CF2(ads) on Cu(111) by RPBE//rev-vdW-DF2 (remark: the same calculation in rev-vdW-DF2 missed its lab check) → E_form (ref. HF(g), CH4(g), H2(g)) 3.87 eV